{"compound": "O interstitial in amorphous InGaZnO4", "system": "at a site where it rests at charge 0 as a peroxide ion, with O bonded to Ga at 1.99 Å, Zn at 2.06 Å, In at 2.30 Å, and O bonded to Zn at 1.99 Å, Zn at 2.20 Å", "method": "DD-PBE0", "remark": "a learned potential made the glass; not checked against measurements, and a related check on crystals missed; a single hole may be bound too weakly; one site in one model", "effective two-electron correlation energy (U_eff) [eV]": -0.67}
{"compound": "planar-constrained hexagonal h-Al0.67Sc0.33N with 2.08% of the cations replaced by La", "system": "stress-free, one quasi-random Al31Sc16LaN48 cell", "method": "r2SCAN+rVV10", "remark": "not checked against measurements", "lattice parameter a [Å]": 3.452, "cell length c [Å]": 4.310}
{"compound": "wurtzite Al0.67Sc0.33N containing 16.7 at.% yttrium relative to total cations", "system": "(0001) film at -2% biaxial strain, one quasi-random Al24Sc16Y8N48 cell", "method": "r2SCAN+rVV10", "average effective coordination number of N": 3.6, "mean bond length of nitrogen atoms [Å]": 1.979}
{"compound": "gaseous (CF3)2C=CH2", "system": "name: hexafluoroisobutene", "method": "ωB97M-V//ωB97X-D3(BJ)", "vertical ionisation energy (VIE) [eV]": 11.84, "adiabatic IE [eV]": 11.32, "adiabatic EA [eV]": 0.42}
{"compound": "gas-phase reaction [Cd(NEt2)2]2 → 2 Cd(NEt2)2", "method": "ωB97M(2)//PBE0-D3(BJ)", "remark": "not checked against measurements", "heat of dissociation at 298 K [kJ/mol]": 142.9}
{"compound": "amorphous Ta2O5 with 4.7×10¹⁴ OH/cm²", "system": "reaction [C2H5O]* + Ru(EtCp)2 → EtCp* + [C2H5O]Ru(EtCp) (Ru(EtCp)2 = bis(ethylcyclopentadienyl)ruthenium) at a full inhibitor layer of ethanol (bound by EtOH + OH* → C2H5O* + H2O; 4.7 per nm²), 1.27 nm² cell, gas at 10 Pa", "method": "transition-state theory on rev-vdW-DF2//r2SCAN+rVV10", "remark": "not checked against measurements; from a constrained structure, not a true saddle; one patch of a glass that a learned potential made; the products lie above the transition state; the separated products may be too high; the slab has a lower form; with estimated vibrations", "log10(r_net / s⁻¹) per site at 150 °C, competing reactions neglected": -31.3, "log10(r_net / s⁻¹) per site at 250 °C, competing reactions neglected": -25.7, "log10(r_net / s⁻¹) per site at 350 °C, competing reactions neglected": -22.0}
{"compound": "β-Si3N4(0001) with 6.0 NH2 and 6.0 NH per nm²", "system": "band of the antisymmetric C-H stretch of CH3 bonded to C (6 modes per cell) at the reacting site after the step N-H* + Hf(NEtMe)4 → N-Hf(NEtMe)3* + HNEtMe, 1.5 nm² cell", "method": "r2SCAN+rVV10", "remark": "such values missed their lab check in r2SCAN+rVV10; the product may have lower forms", "lowest harmonic normal-mode frequency within the band [1/cm]": 3073, "harmonic frequency ω of the band's highest-frequency mode [1/cm]": 3102, "harmonic wavenumber for polarization perpendicular to the surface [1/cm]": 3094, "ω_harm (E ∥ surface) [1/cm]": 3084}
{"compound": "chlorine substituting for oxygen in amorphous indium gallium oxide with In:Ga = 1:1", "system": "at an O site originally bonded to Ga at 1.83 Å, In at 2.11 Å, In at 2.16 Å", "method": "DD-PBE0", "remark": "a learned potential made the glass; not checked against measurements; one site in one model", "(−/+) CTL below the CBM [eV]": -0.54}